Computed values

amorphous Ga2O3, O atom (bonded to 3 Ga at 1.84 to 1.89 Å) (the 4th highest in coupling of 4 such), defect-free, quenched sample 5
functional: r²SCAN with semicore states
remark: such values missed their lab check; a learned potential made the glass
¹⁷O quadrupolar coupling constant C_Q: 3.44 MHz

amorphous In-Ga-Zn oxide (In:Ga:Zn = 2:1:2), O atom (bonded to 2 In and 2 Zn; 2.67 Å from the defect) at an O vacancy holding two H (charge +2; as one H on metal and a hydroxyl; the missing O was bonded to 2 In and 1 Zn; nearest metals In at 1.8 Å, Zn at 2.5 Å, Zn at 2.7 Å, In at 2.8 Å and Zn at 3.2 Å)
functional: r2SCAN
remark: not checked against measurements; a learned potential made the glass; the structure isn't a minimum in HSE06; includes a lasting rearrangement of the glass; without the cell's charged background, about 0.2 eV higher per unit of positive charge; with the core hole its sign may differ
initial-state O 1s core-level binding energy shift relative to the O average in the defect-free film: 0.23 eV
O 1s binding energy shift without final-state effects, relative to the same atom in the absence of the defect: 0.39 eV

argutite (germanium oxide), point defect Ni_Ge, charge -1, spin 1/2, about D2h symmetry, nucleus: Ge with 6 O at 1.85 to 1.92 Å, 2.84 Å from the atom with the most spin, mean of 2 alike
functional: DD-PBE0 on HSE06 geometries
⁷³Ge quadrupolar coupling constant: -21.5 MHz
net unpaired spin inside the atomic Voronoi polyhedron: 0.000 electrons

monoclinic hafnium dioxide (space group P2₁/c, monoclinic), Sr_Hf-Sn_Hf pair, charge -1, spin 1/2, about C1 symmetry, nucleus: Hf with 7 O at 2.04 to 2.21 Å, 2.17 Å from the atom with the most spin
functional: PBEsol on HSE06 geometries
remark: this charge is never the stable one
net unpaired spin inside the atomic Voronoi polyhedron: -0.005 electrons

surface step MoI₄* + H* → MoI₃* + HI* on the Mo/Si-terminated (110) surface of tetragonal MoSi₂
functional: rev-vdW-DF2
remark: this method puts whole depositions too far uphill
reaction energy for separately adsorbed reactants and products: 1.50 eV

interstitial H in amorphous In-Si-Zn oxide (In:Si:Zn = 3:1:2), 145-atom sample no. 5
functional: r²SCAN + transition-state theory
remark: a learned potential made the glass; not checked against measurements
DH/DD at 100 °C: 2.4
DH/DD at 200 °C: 1.9
DH/DD at 300 °C: 1.7
DH/DD at 400 °C: 1.6

cubic yttrium(III) oxide, point defect Coᵢ
functional: HSE06
nearest-neighbour Co–O distance, charge state +4: 1.93 Å
nearest-neighbour Co–O distance, charge state +3: 1.99 Å
nearest-neighbour Co–O distance, charge state +2: 1.93 Å
nearest-neighbour Co–O distance, charge state +1: 2.24 Å
nearest-neighbour Co–O distance, charge state 0: 1.81 Å
nearest-neighbour Co–O distance, charge state -1: 1.84 Å

amorphous indium gallium zinc oxide with an atomic ratio of In:Ga:Zn = 3:1:1, O atom (bonded to 3 In; to 4 In without the defect; 2.21 Å from the defect) at an O vacancy (charge +2; the missing O was bonded to 1 In, 1 Ga and 1 Zn; nearest metals In at 2.1 Å, Ga at 2.1 Å, Zn at 2.4 Å, In at 3.2 Å and Ga at 3.3 Å)
functional: r2SCAN
remark: such values missed their lab check; a learned potential made the glass
¹⁷O quadrupolar coupling constant C_Q: 5.36 MHz
electric field gradient asymmetry parameter: 0.61